DFT results

Formula & Symmetry & Theory & Unsigned quadrupole coupling constant (QCC) of Ga [MHz] & Position of the highest-frequency peak in the gallium NQR spectrum [MHz] \\
\hline
Ca$_{5}$InGa$_{2}$ & I4/mcm & r2SCAN meta-GGA & 29.4 & 14.9 \\